Computed values

Within PBEsol+DMFT, VAg$_{3}$ (Pm-3m, cubic) (lattice fixed to that of VPd$_{3}$) is found to have a largest persistent d-electron local moment in the paramagnet of 3.432 μ_B and a largest instantaneous d-shell moment m$_{inst}$ of 3.588 μ_B.
Within PBEsol+DMFT, W$_{3}$VGeSi$_{7}$ (P4mm, tetragonal) is found to have a largest persistent d-electron local moment in the paramagnet of 0.188 μ_B, a largest instantaneous d-shell moment m$_{inst}$ of 1.826 μ_B and an effective mass enhancement of 1.108.
Within PBEsol+DMFT, Ta$_{2}$MoLi (P4/mmm, tetragonal) is found to have a largest persistent d-electron local moment in the paramagnet of 0.059 μ_B, a largest instantaneous d-shell moment m$_{inst}$ of 1.684 μ_B and an effective mass enhancement of 1.023.
Within PBEsol+DMFT, MnPd$_{2}$O$_{6}$ (P-31m, trigonal) is found to have a largest persistent d-electron local moment in the paramagnet of 2.940 μ_B and a largest instantaneous d-shell moment m$_{inst}$ of 3.137 μ_B.
Within PBEsol+DMFT, Ni$_{2}$PtAg$_{3}$Bi$_{6}$ (R-3, rhombohedral) ((0001) plane strained biaxially by +1%) is found to have a largest persistent d-electron local moment in the paramagnet of 0.053 μ_B, a largest instantaneous d-shell moment m$_{inst}$ of 0.960 μ_B and an effective mass enhancement of 1.111.
YRu$_{2}$Ga$_{2}$B (P4/mmm, tetragonal) was studied in PBEsol+DMFT, where its largest persistent d-electron local moment in the paramagnet equals 0.072 μ_B, its largest instantaneous d-shell moment m$_{inst}$ equals 1.467 μ_B and its effective mass enhancement equals 1.083.
Ta4MoC4 (I4/m) was studied in PBEsol+DMFT, where its largest persistent d-electron local moment in the paramagnet equals 0.085 μ_B, its largest instantaneous d-shell moment m$_{inst}$ equals 1.737 μ_B and its effective mass enhancement equals 1.047.
Within PBEsol+DMFT, MnFe7N2 (I4/mmm) (remark: not the ground state) is found to have a largest persistent d-electron local moment in the paramagnet of 2.879 μ_B and a largest instantaneous d-shell moment m$_{inst}$ of 3.246 μ_B.
Within PBEsol+DMFT, Ti$_{2}$N$_{2}$S (I4/mmm, tetragonal) is found to have a largest persistent d-electron local moment in the paramagnet of 0.039 μ_B and a largest instantaneous d-shell moment m$_{inst}$ of 1.337 μ_B.
Within PBEsol+DMFT, MgTiFe$_{4}$ (F-43m, cubic) is found to have a largest persistent d-electron local moment in the paramagnet of 1.193 μ_B, a largest instantaneous d-shell moment m$_{inst}$ of 2.103 μ_B and an effective mass enhancement of 2.786.
RhPt3 (Pm-3m) was studied in PBEsol+DMFT, where its largest persistent d-electron local moment in the paramagnet equals 0.249 μ_B, its largest instantaneous d-shell moment m$_{inst}$ equals 1.296 μ_B and its effective mass enhancement equals 1.097.
Within PBEsol+DMFT, Zr$_{2}$TiAu (P4/mmm, tetragonal) is found to have a largest persistent d-electron local moment in the paramagnet of 0.111 μ_B, a largest instantaneous d-shell moment m$_{inst}$ of 1.639 μ_B and an effective mass enhancement of 1.044.
ScNi$_{4}$Sb (F-43m, cubic) was studied in PBEsol+DMFT, where its largest persistent d-electron local moment in the paramagnet equals 0.137 μ_B, its largest instantaneous d-shell moment m$_{inst}$ equals 1.008 μ_B and its effective mass enhancement equals 1.615.
Within PBEsol+DMFT, Mn$_{2}$CSb (P6$_{3}$/mmc, hexagonal) (lattice fixed to that of Nb$_{2}$CSb) is found to have a largest persistent d-electron local moment in the paramagnet of 2.965 μ_B and a largest instantaneous d-shell moment m$_{inst}$ of 3.298 μ_B.
Sc2NbAlC (P4/mmm) was studied in PBEsol+DMFT, where its largest persistent d-electron local moment in the paramagnet equals 0.223 μ_B, its largest instantaneous d-shell moment m$_{inst}$ equals 1.760 μ_B and its effective mass enhancement equals 1.115.
RhPt$_{2}$Al$_{3}$ (P4/mmm, tetragonal) was studied in PBEsol+DMFT, where its largest persistent d-electron local moment in the paramagnet equals 0.057 μ_B, its largest instantaneous d-shell moment m$_{inst}$ equals 1.110 μ_B and its effective mass enhancement equals 1.022.
Within PBEsol+DMFT, Nb$_{2}$TiMo (Cmm2, orthorhombic) is found to have a largest persistent d-electron local moment in the paramagnet of 0.225 μ_B, a largest instantaneous d-shell moment m$_{inst}$ of 1.756 μ_B and an effective mass enhancement of 1.154.
Within PBEsol+DMFT, WNbS2Se2 (R3m) is found to have a largest persistent d-electron local moment in the paramagnet of 0.211 μ_B, a largest instantaneous d-shell moment m$_{inst}$ of 1.700 μ_B and an effective mass enhancement of 1.136.
CrAs2 (P63/mmc) was studied in PBEsol+DMFT, where its largest persistent d-electron local moment in the paramagnet equals 0.193 μ_B, its largest instantaneous d-shell moment m$_{inst}$ equals 2.017 μ_B and its effective mass enhancement equals 1.372.
Within PBEsol+DMFT, Ba$_{2}$RuBO$_{6}$ (Fm-3m, cubic) (remark: not the ground state) is found to have a largest persistent d-electron local moment in the paramagnet of 2.262 μ_B and a largest instantaneous d-shell moment m$_{inst}$ of 2.606 μ_B.
Within PBEsol+DMFT, BaRhSnGe2 (I4mm) is found to have a largest persistent d-electron local moment in the paramagnet of 0.000 μ_B, a largest instantaneous d-shell moment m$_{inst}$ of 1.134 μ_B and an effective mass enhancement of 1.034.
Within PBEsol+DMFT, MnPt$_{3}$ (Pm-3m, cubic) (lattice fixed to that of MnFe$_{3}$) is found to have a largest persistent d-electron local moment in the paramagnet of 3.552 μ_B and a largest instantaneous d-shell moment m$_{inst}$ of 3.723 μ_B.
Within PBEsol+DMFT, HfFe$_{4}$Pd (F-43m, cubic) ([110]–[001] shear strain: +6.75%) is found to have a largest persistent d-electron local moment in the paramagnet of 1.625 μ_B, a largest instantaneous d-shell moment m$_{inst}$ of 2.285 μ_B and an effective mass enhancement of 3.535.
Ti$_{2}$FeAl$_{3}$ (R-3m, rhombohedral) was studied in PBEsol+DMFT, where its largest persistent d-electron local moment in the paramagnet equals 0.763 μ_B, its largest instantaneous d-shell moment m$_{inst}$ equals 1.872 μ_B and its effective mass enhancement equals 1.472.